Simulation summary

formula	symmetry	case	functional	remark	result
ZrSnS2Te2	Pm	-	HSE06+D3(BJ)	-	theoretical band gap 0.00 eV
FeGa4IrY2	Amm2	-	HISS	not the ground state	density of states within about 0.2 eV of the Fermi level 0.349 states/eV per atom; spin polarisation near the Fermi level -13.61 %; largest spin moment on one atom 3.042 μB
AgGeSi2Sr2	Fmmm	gallium substituting for silicon, sublattice concentration 1/8	LDA	-	density of states within about 0.4 eV of the Fermi level 0.298 states/eV per atom
RbLiTeCl6	P312	(11-20) surface, 6.6 Å film	HSE	-	surface energy 0.17 J/m²
Fe3Pd2Pt	Pmmm	(110) slab, thickness t = 8.7 Å	GGA-PBEsol	-	density of states within about 0.2 eV of the Fermi level 0.888 states/eV per atom; spin polarisation near the Fermi level -66.46 %; largest spin moment on one atom 3.117 μB
As3H4MnNS6	R3	oxygen substituting for nitrogen, sublattice concentration 1/4	GGA-PBEsol	-	substitution energy 1.34 eV
GeHoTi	P4/nmm	(100) slab, thickness t = 4.0 Å	GGA-PBEsol	-	net magnetic moment 1.53 μB per atom
CSi2Sn	Fmm2	(100) slab, thickness t = 12.8 Å	r²SCAN	-	ionization potential 4.93 eV
BInIr3	Pm-3m	-	optB88-vdW	-	density of states within about 0.4 eV of the Fermi level 0.410 states/eV per atom
ordered Ta0.25Nb0.75N	Amm2	molybdenum substituting for niobium (site 2 of 3), sublattice concentration 1/9	r²SCAN	-	lattice constant a 2.943 Å; lattice constant b 5.742 Å; lattice constant c 10.19 Å; mean distance from the doped site to its 6 nearest neighbours 2.216 Å; change in volume per atom -0.687 %
AlGaSSe	P-3m1	atomically thin sheet, 1 monolayer	rVV10	doubtful	ionization potential 5.70 eV
GeLi2S4Zn	Fmm2	-	r²SCAN	doubtful: the result may have an error that comes from the set-up or the analysis	mean electron effective mass 0.35 electron masses
C2Nb2Ta	R-3m	(11-20) slab, thickness t = 7.8 Å	GGA-PBEsol	-	surface energy 3.48 J/m²
Al4CN2O	I-42m	neutral C-on-N antisite, 40-atom cell, from the pure elements	GGA-PBEsol	-	formation energy 4.46 eV
FeO6Ta2	C2/m	(010) slab, thickness t = 5.6 Å	GGA-PBEsol	-	surface energy 0.99 J/m²
HfPTi	P31m	neutral missing titanium atom, 27-atom cell, μi = μi(pure element)	HSE	doubtful: it includes the strain energy of another functional's geometry	formation energy 1.50 eV
Mn2Rh3Sb	P-3m1	(10-10) slab, thickness t = 3.8 Å	r²SCAN	-	work function 4.34 eV
Co6Ir5NiW4	P1	dopants close together	GGA-PBEsol	-	density of states within about 0.4 eV of the Fermi level 0.760 states/eV per atom; spin polarisation near the Fermi level -2.10 %; net spin moment of the cell 3.83 μB; largest spin moment on one atom 0.683 μB
Pd3S	Cmcm	-	PBEsol+DMFT	-	largest lasting moment of a d shell in the paramagnet 0.027 μB; largest instantaneous moment of a d shell 0.756 μB
HfZr2MoN4	P3m1	Ti substituting for Hf, 1 in 4	GAM	-	density of states within about 0.4 eV of the Fermi level 0.536 states/eV per atom
IrCoGeO6	P-31m	-	GGA-PBEsol	-	theoretical band gap 0.00 eV
Fe6Ga	R-3m	(0001) slab, thickness t = 17.1 Å	HSE	doubtful: it includes the strain energy of another functional's geometry	surface energy 2.52 J/m²
BaMo6Te8	R-3	neutral missing tellurium atom (4-fold site), 30-atom supercell	HSE12s	doubtful: the average over energy may be far from the value at the Fermi level itself, and can even change the other way	density of states within about 0.4 eV of the Fermi level 0.282 states/eV per atom
AuS2Tl	P4/mbm	tin substituting for thallium, sublattice concentration 1/8	revTPSS	-	theoretical gap between filled and empty levels 0.000 eV
As3Ga3InP	R3m	lead substituting for indium, sublattice concentration 1/4	WC	doubtful: it includes the strain energy of another functional's geometry	substitution energy 1.28 eV
Y5GaSe4	I4/m	-	PET-OMAD-S (machine-learned potential)	-	elastic constant C44 23.13 GPa; highest zone-centre vibration of the computed cell 207.0 cm⁻¹; Poisson's ratio (Hill average) 0.281; longitudinal speed of sound in a polycrystal 4.602 km/s; transverse speed of sound in a polycrystal 2.538 km/s; elastic Debye temperature 294.3 K
B3Si	Imma	thallium substituting for silicon (site 1 of 2), sublattice concentration 1/16	BLYP	doubtful: it includes the strain energy of another functional's geometry	substitution energy 3.11 eV
Ac2AlO6V	Fm-3m	-	v2-sregTM	-	density of states within about 0.4 eV of the Fermi level 0.344 states/eV per atom; spin polarisation near the Fermi level 100 %; largest spin moment on one atom 1.763 μB
LaIrGe2	-	(001) film, about 9 Å thick	GGA-PBEsol	-	density of states within about 0.2 eV of the Fermi level 0.613 states/eV per atom
AsPd3Se	C2/m	(001) slab, thickness t = 6.4 Å	GGA-PBEsol	-	mean distance to the nearest neighbour 2.507 Å; distance between the film's outermost nuclei 4.650 Å; shortest distance between two atoms 2.473 Å
CaP4	P21/c	-	vdW-DF3-opt2	doubtful: it includes the strain energy of another functional's geometry	formation energy -0.51 eV per atom
BaNi3P2	C2/m	(100) slab, thickness t = 13.2 Å	r2SCAN+rVV10	-	density of states within about 0.2 eV of the Fermi level 0.679 states/eV per atom